Relaxed structures from a DFT study of TaCl5 adsorbed on fluorinated bixbyite Y2O3(111), with 3.1 bridging F per nm²

They can include metastable forms and reference structures, such as a clean host or a free molecule. Learned potentials proposed many of the starting structures, and made any amorphous part.

A slab (Cl5F12O66TaY48), relaxed in r2SCAN+rVV10 with the first 43 atoms held:
132
Lattice="14.9658 0 0 -7.4829 12.9608 0 0 0 30" pbc="T T F"
F 4.047 0.017 5.001
F 12.923 3.493 5
F 5.474 9.456 5.006
F 0.049 6.609 5.212
F -1.782 9.61 5.212
F 1.732 9.696 5.212
O 3.622 6.319 5.573
O -3.82 6.661 5.574
O 0.197 12.935 5.573
O 10.936 0.109 5.799
O 9.258 3.16 5.781
O 2.113 3.43 5.799
O 5.593 3.358 5.781
O 7.597 6.435 5.781
O 9.4 9.412 5.8
Y -1.974 5.538 6.064
Y 3.67 8.479 6.064
Y -1.698 11.896 6.064
Y 3.773 2.04 6.223
Y 7.346 2.067 6.154
Y 11.31 2.242 6.223
Y 9.499 5.325 6.154
Y 5.602 5.561 6.154
Y 7.366 8.671 6.223
Y 0 8.637 6.348
Y 1.764 5.469 6.401
Y -3.626 8.694 6.401
Y 1.86 11.75 6.401
Y 0.272 2.369 6.498
Y -5.563 11.536 6.499
Y 5.291 12.004 6.497
O 1.866 0.789 6.745
O 13.347 1.215 6.743
O 7.237 10.947 6.746
O 5.519 0.789 7.097
O 11.52 4.381 7.097
O -0.263 4.499 7.071
O 5.409 7.783 7.095
O 3.713 10.479 7.072
O -3.451 10.934 7.072
O -1.658 7.551 7.281
O 1.77 7.746 7.28
O -0.112 10.617 7.281
O 7.583 2.309 8.307
O 5.697 5.234 8.298
O 9.161 5.395 8.297
O 11.027 1.938 8.461
O 3.648 2.423 8.464
O 7.76 8.579 8.451
O 2.036 5.161 8.614
O -4.04 8.618 8.617
O 1.982 12.158 8.624
O 0.257 2.134 8.717
O -5.733 11.662 8.724
O 5.5 12.099 8.713
Y 2.119 0.927 9.077
Y 13.093 1.361 9.081
Y 7.237 10.651 9.095
Y 5.631 1.353 9.192
Y 10.986 4.199 9.183
Y 5.824 7.409 9.184
Y 0.009 4.327 9.293
Y 7.483 4.322 9.35
Y -3.721 10.768 9.317
Y 3.726 10.791 9.296
Y 9.137 1.225 9.475
Y 3.962 4.442 9.459
Y 1.863 7.31 9.524
Y 9.327 7.305 9.451
Y -2.106 7.669 9.498
Y 0.207 10.958 9.527
O -0.223 6.477 9.89
O 1.948 9.542 9.914
O -1.743 9.877 9.891
O 4.04 0.004 10.022
O 12.941 3.476 9.978
O 5.489 9.455 9.981
O 7.178 0.089 10.229
O 11.298 6.197 10.151
O 3.921 6.704 10.169
O 5.774 3.249 10.358
O 9.28 3.384 10.381
O 7.382 6.33 10.371
O 13.179 0.873 11.304
O 1.669 1.071 11.321
O 7.63 10.972 11.318
O 0.283 4.117 11.504
O 9.44 7.869 11.528
O 3.812 11.137 11.477
O 9.548 0.821 11.593
O 3.434 4.29 11.556
O -3.95 10.681 11.593
O 1.617 7.486 11.846
O -1.839 7.774 11.792
O 0.14 10.741 11.819
Y -0.208 6.241 12.142
Y -1.755 3.155 12.185
Y 2.163 9.696 12.17
Y -1.921 9.881 12.188
Y 5.633 9.851 12.187
Y -3.971 12.924 12.169
Y 7.461 12.95 12.229
Y 3.629 6.447 12.399
Y -3.76 6.552 12.381
Y 0.23 12.939 12.449
Y 11.358 0.131 12.54
Y 1.959 3.108 12.541
Y 9.366 3.078 12.534
Y 5.464 3.354 12.503
Y 7.626 6.591 12.523
Y 9.217 9.704 12.6
O 7.35 2.209 12.799
O -2.079 5.185 12.792
O 4.004 8.583 12.793
O 3.834 1.952 12.944
O 9.373 5.274 12.868
O 5.691 5.527 12.868
O 11.363 2.3 13.03
O 7.306 8.695 13.067
F -5.753 12.052 13.335
F -0.049 2.022 13.364
F 2.158 11.804 13.43
F 5.761 11.898 13.386
O -2.015 12.111 13.393
F 1.867 5.211 13.534
F -3.918 8.537 13.477
Cl -0.833 9.667 14.73
Cl 7.678 0.002 15.3
Ta -1.964 11.898 15.286
Cl -4.021 10.763 15.364
Cl 4.509 0.923 15.854
Cl -1.51 11.255 17.495

A slab (Cl5F12O66TaY48), relaxed in r2SCAN+rVV10 with the first 43 atoms held:
132
Lattice="14.9658 0 0 -7.4829 12.9608 0 0 0 30" pbc="T T F"
F 4.047 0.017 5.001
F 12.923 3.493 5
F 5.474 9.456 5.006
F 0.049 6.609 5.212
F -1.782 9.61 5.212
F 1.732 9.696 5.212
O 3.622 6.319 5.573
O -3.82 6.661 5.574
O 0.197 12.935 5.573
O 10.936 0.109 5.799
O 9.258 3.16 5.781
O 2.113 3.43 5.799
O 5.593 3.358 5.781
O 7.597 6.435 5.781
O 9.4 9.412 5.8
Y -1.974 5.538 6.064
Y 3.67 8.479 6.064
Y -1.698 11.896 6.064
Y 3.773 2.04 6.223
Y 7.346 2.067 6.154
Y 11.31 2.242 6.223
Y 9.499 5.325 6.154
Y 5.602 5.561 6.154
Y 7.366 8.671 6.223
Y 0 8.637 6.348
Y 1.764 5.469 6.401
Y -3.626 8.694 6.401
Y 1.86 11.75 6.401
Y 0.272 2.369 6.498
Y -5.563 11.536 6.499
Y 5.291 12.004 6.497
O 1.866 0.789 6.745
O 13.347 1.215 6.743
O 7.237 10.947 6.746
O 5.519 0.789 7.097
O 11.52 4.381 7.097
O -0.263 4.499 7.071
O 5.409 7.783 7.095
O 3.713 10.479 7.072
O -3.451 10.934 7.072
O -1.658 7.551 7.281
O 1.77 7.746 7.28
O -0.112 10.617 7.281
O 7.582 2.319 8.289
O 5.711 5.239 8.299
O 9.179 5.449 8.312
O 11.041 1.952 8.451
O 3.659 2.427 8.452
O 7.761 8.59 8.473
O 2.047 5.145 8.609
O -4.048 8.62 8.634
O 2.003 12.135 8.611
O 0.251 2.143 8.708
O -5.757 11.67 8.732
O 5.507 12.097 8.722
Y 2.127 0.943 9.084
Y 13.098 1.373 9.086
Y 7.243 10.65 9.112
Y 5.646 1.332 9.179
Y 10.987 4.226 9.191
Y 5.825 7.405 9.194
Y 0.014 4.32 9.293
Y 7.492 4.323 9.34
Y -3.737 10.793 9.296
Y 3.728 10.801 9.283
Y 9.149 1.22 9.434
Y 3.982 4.422 9.459
Y 1.887 7.269 9.508
Y 9.319 7.329 9.527
Y -2.1 7.694 9.515
Y 0.231 10.931 9.513
O -0.222 6.481 9.874
O 1.983 9.503 9.879
O -1.754 9.917 9.895
O 4.04 0.007 9.971
O 12.936 3.5 9.983
O 5.485 9.476 10.001
O 7.216 0.046 10.162
O 11.284 6.253 10.207
O 3.939 6.673 10.162
O 9.277 3.37 10.332
O 5.799 3.215 10.356
O 7.4 6.338 10.379
O 13.216 0.893 11.291
O 1.664 1.126 11.289
O 7.618 10.876 11.441
O 9.575 0.837 11.518
O 0.277 4.124 11.508
O 3.447 4.253 11.546
O -4.057 10.662 11.528
O 3.764 11.125 11.521
O 9.323 7.895 11.705
O 1.646 7.433 11.833
O -1.804 7.802 11.81
O 0.219 10.623 11.841
Y -0.204 6.239 12.117
Y 2.168 9.593 12.103
Y -1.953 10.011 12.143
Y 0.031 0.019 12.228
Y -1.745 3.161 12.188
Y 5.537 9.944 12.178
Y -3.826 12.938 12.179
Y 3.681 6.386 12.414
Y -3.709 6.593 12.421
Y 0.126 12.892 12.396
Y 9.381 3.008 12.482
Y 5.479 3.287 12.507
Y 11.321 0.167 12.552
Y 1.968 3.093 12.55
Y 7.706 6.437 12.555
O 9.468 5.196 12.703
O 4.044 8.532 12.683
Y 9.292 9.806 12.669
O -2.072 5.204 12.816
O 5.759 5.435 12.763
O -1.916 12.155 12.789
O 7.374 2.16 12.858
O 3.813 1.972 13.049
O 11.379 2.301 13.039
F 5.763 12.014 13.304
F -5.627 12.129 13.329
F -0.045 2.019 13.374
F 1.912 5.199 13.542
O 7.005 8.551 13.488
F -3.727 8.775 13.474
F 2.024 12.072 13.561
Cl 8.325 6.61 15.323
Cl 4.99 6.902 15.441
Ta 6.736 8.46 15.365
Cl 8.651 10.04 15.384
Cl 5.162 10.186 15.407
Cl 7 8.504 17.69

A slab (Cl5F12O66TaY48), relaxed in r2SCAN+rVV10 with the first 43 atoms held:
132
Lattice="14.9658 0 0 -7.4829 12.9608 0 0 0 30" pbc="T T F"
F 4.047 0.017 5.001
F 12.923 3.493 5
F 5.474 9.456 5.006
F 0.049 6.609 5.212
F -1.782 9.61 5.212
F 1.732 9.696 5.212
O 3.622 6.319 5.573
O -3.82 6.661 5.574
O 0.197 12.935 5.573
O 10.936 0.109 5.799
O 9.258 3.16 5.781
O 2.113 3.43 5.799
O 5.593 3.358 5.781
O 7.597 6.435 5.781
O 9.4 9.412 5.8
Y -1.974 5.538 6.064
Y 3.67 8.479 6.064
Y -1.698 11.896 6.064
Y 3.773 2.04 6.223
Y 7.346 2.067 6.154
Y 11.31 2.242 6.223
Y 9.499 5.325 6.154
Y 5.602 5.561 6.154
Y 7.366 8.671 6.223
Y 0 8.637 6.348
Y 1.764 5.469 6.401
Y -3.626 8.694 6.401
Y 1.86 11.75 6.401
Y 0.272 2.369 6.498
Y -5.563 11.536 6.499
Y 5.291 12.004 6.497
O 1.866 0.789 6.745
O 13.347 1.215 6.743
O 7.237 10.947 6.746
O 5.519 0.789 7.097
O 11.52 4.381 7.097
O -0.263 4.499 7.071
O 5.409 7.783 7.095
O 3.713 10.479 7.072
O -3.451 10.934 7.072
O -1.658 7.551 7.281
O 1.77 7.746 7.28
O -0.112 10.617 7.281
O 7.583 2.309 8.307
O 5.697 5.234 8.298
O 9.161 5.395 8.297
O 11.028 1.938 8.461
O 3.648 2.423 8.464
O 7.76 8.579 8.451
O 2.036 5.161 8.614
O -4.04 8.618 8.617
O 1.982 12.158 8.624
O 0.257 2.134 8.717
O -5.732 11.662 8.724
O 5.5 12.099 8.713
Y 2.119 0.927 9.077
Y 13.094 1.361 9.081
Y 7.237 10.651 9.095
Y 5.632 1.353 9.192
Y 10.987 4.199 9.183
Y 5.824 7.409 9.183
Y 0.009 4.327 9.293
Y 7.483 4.322 9.35
Y -3.72 10.768 9.317
Y 3.726 10.791 9.296
Y 9.137 1.225 9.474
Y 3.963 4.442 9.459
Y 1.863 7.31 9.524
Y 9.327 7.305 9.451
Y -2.106 7.669 9.498
Y 0.207 10.958 9.526
O -0.223 6.477 9.89
O 1.948 9.542 9.914
O -1.742 9.877 9.89
O 4.041 0.004 10.022
O 12.942 3.477 9.978
O 5.49 9.455 9.981
O 7.179 0.089 10.229
O 11.298 6.198 10.152
O 3.921 6.704 10.169
O 5.774 3.25 10.358
O 9.281 3.384 10.381
O 7.383 6.331 10.371
O 13.179 0.873 11.304
O 1.67 1.071 11.321
O 7.63 10.973 11.318
O 0.284 4.117 11.504
O 9.441 7.869 11.528
O 3.813 11.137 11.476
O 9.549 0.821 11.593
O 3.434 4.29 11.557
O -3.95 10.68 11.593
O 1.617 7.486 11.846
O -1.839 7.775 11.793
O 0.141 10.742 11.818
Y -0.207 6.242 12.142
Y -1.754 3.155 12.185
Y 2.164 9.696 12.17
Y -1.919 9.882 12.187
Y 5.634 9.852 12.187
Y -3.97 12.924 12.169
Y 7.462 12.95 12.229
Y 3.629 6.447 12.399
Y -3.759 6.553 12.382
Y 0.231 12.94 12.448
Y 11.359 0.131 12.54
Y 1.96 3.108 12.542
Y 9.367 3.079 12.534
Y 5.465 3.355 12.503
Y 7.627 6.592 12.523
Y 9.217 9.704 12.6
O 7.351 2.209 12.799
O -2.079 5.186 12.791
O 4.005 8.583 12.793
O 3.835 1.952 12.945
O 9.374 5.274 12.868
O 5.691 5.527 12.867
O 11.364 2.3 13.03
O 7.306 8.695 13.067
F -5.753 12.052 13.335
F -0.048 2.022 13.364
F 2.159 11.803 13.43
F 5.761 11.898 13.386
O -2.014 12.111 13.392
F 1.869 5.21 13.535
F -3.92 8.537 13.48
Cl -0.832 9.667 14.729
Cl 7.68 0.001 15.299
Ta -1.963 11.898 15.285
Cl -4.019 10.764 15.365
Cl 4.513 0.924 15.852
Cl -1.508 11.257 17.495
